With RPBE, we obtain for the Σ19 (532)[-111] symmetric tilt grain boundary in fcc Ag (remark: not checked against measurements) a W_sep of 0.89 J m⁻².

With r2SCAN+rVV10, we obtain for a shorted capacitor of tetragonal (P4mm) KNbO3 (001) between Al(001) electrodes (17 cation planes thick, ending in NbO2, fcc Al strained to fit the film, abrupt single-domain model) (remark: not checked against measurements) a principal strain ε_min of the electrode constrained to the film lattice (negative if compressive) of -0.4 % and a higher principal epitaxial strain of the electrode on the film (tensile positive) of -0.4 %.

Calculations on an O atom (neighbours Ga at 1.85 Å (which has 4 O), In at 2.15 Å (6 O), In at 2.18 Å (6 O); 3.21 Å from the defect) at an O vacancy (charge 0; the missing O was bonded to 2 In and 1 Ga; nearest metals Ga at 1.6 Å, In at 1.9 Å, In at 2.6 Å, In at 3.5 Å and In at 3.7 Å) in amorphous In-Ga-Zn oxide (In:Ga:Zn = 3:1:1) (1 eV broadening, energy scale calibrated to ZnO's measured peak) with r2SCAN with a full core hole (remark: such values missed their lab check; a learned potential made the glass; it may ionize in a larger cell) yield a X-ray absorption onset E_onset at the O K edge (0.25 Mb criterion) of 531.93 eV, a center of gravity of the O K-edge absorption from 528 to 548 eV of 538.33 eV, an O K-edge NEXAFS peak position (1st of 3) of 533.6 eV, an energy of the 2nd of 3 peaks in the O K-edge XANES of 536.3 eV and an O K-edge absorption peak energy (3rd of 3 peaks) of 538.2 eV.

Calculations on the band of the bend of OH bonded to Si (mixed with the motion of the slab's own bonds; the 2nd highest in wavenumber of 3 such; one mode per cell) at the reacting site before the step Hf-O-H* + ZrCl4 → Hf-O-ZrCl3* + HCl (earlier: HfCl4 binds at O-H and loses Cl as HCl, then H2O replaces the grafted group's Cl with OH, releasing HCl (three times)) on α-cristobalite SiO2(101) surface with 4.9 single silanol groups per nm² (1.6 nm² cell) with r2SCAN+rVV10 yield a weight of the assigned motion in the band of 73 %.

Calculations on an O atom (bonded to 2 Ga and 1 Zn; 3.08 Å from the defect) at an O vacancy holding one H (charge -1; as H on metal; the missing O was bonded to 3 Ga; nearest metals Ga at 1.4 Å, In at 2.1 Å, Zn at 2.4 Å, Ga at 3.3 Å and Ga at 3.4 Å) in amorphous indium gallium zinc oxide with an atomic ratio of In:Ga:Zn = 1:3:2 with HSE06 on r2SCAN geometries (remark: such values missed their lab check; a learned potential made the glass; metals trap two of the electrons, and in HSE06 such forms are almost never as stable as charge +1) yield a ¹⁷O quadrupolar coupling constant C_Q of 6.35 MHz.

Calculations on a Pca2_1 Hf0.5Zr0.5O2 (100) slab in vacuum (6 cation layers) (polar axis c, Hf and Zr in alternate planes, 1×2 cell, bare, doped with 1 La for Hf and 1 interstitial H per 51 Å² cell, dopants in the second cation layer at the face with the lower vacuum level before doping) with PBEsol on r2SCAN+rVV10 geometries (remark: the same calculation in r2SCAN+rVV10 missed its lab check; includes a move of the H to the surface) yield an energy change on moving La from the middle of the film to the given site (negative if favorable) of -0.901 eV per La.

With r2SCAN, we obtain for monoclinic HfO2, space group P21/c, with Si substituted on 6.25% of the cation sublattice (clamped to the polar phase's (001) plane at +2% biaxial strain, in its own lowest orientation, one quasi-random Hf30Si2O64 cell) (remark: not checked against measurements) a direction-averaged clamped-strain static permittivity of 17.6, a static relative permittivity perpendicular to the film, strain fixed, long and twofold axes in-plane of 19.7, an orientationally averaged ε∞ of 4.45, a smallest principal static relative permittivity, strain-clamped of 15.0, a middle eigenvalue of the static dielectric tensor at fixed strain of 17.8 and a highest principal static k value at fixed strain of 20.0.

With rev-vdW-DF2, we obtain for CH2NH* dissociation to CH2N* + H* at the (0001) surface of ruthenium (remark: this method missed its lab check) an energy barrier for the surface reaction from the adsorbed initial state of 0.73 eV and an apparent activation energy relative to the gas-phase reactant of -1.22 eV.

Calculations on ferroelectric Pca21-phase HfO2 with uncompensated V_O (1.56% of O sites) ((001) film at +2% biaxial strain, Hf32O63 cell, uniform polarization reversal through the tetragonal structure) with PBEsol (remark: not checked against measurements; the tetragonal structure is no minimum here, so the path may pass by others) yield a ΔE(reversed − initial), same dopant site occupancy of 0.0 meV per formula unit and a Psp (half the switching charge along c) of 48.3 μC/cm2.

With DD-r2SCAN, we obtain for a vacancy of O in Si2N2O (Cmc21) (net spin 0 μB at charge +2 and 1 μB at charge +1) (remark: one charge is never the lowest (negative U); such values missed their lab check) an emission FWHM at 0 K for electron capture in charge state +2 of 0.69 eV.

Calculations on a neutral Zn atom interacting with a neutral Nb atom in vacuum (lowest electronic state found, head-on collision, by centre-of-mass energy) with scalar-relativistic ωB97M-V (remark: not checked against measurements) yield a turning-point distance for a collision energy of 1000 eV of 0.608 Å and a turning-point distance for a collision energy of 3000 eV of 0.430 Å.

Calculations on Ni on the C site in C1 Ta2 (P-3m1) with PBEsol on r2SCAN geometries (remark: not checked against measurements) yield a defect formation energy of dissolved Ni, carbon chemical potential from diamond, Ni from its bulk of 5.31 eV.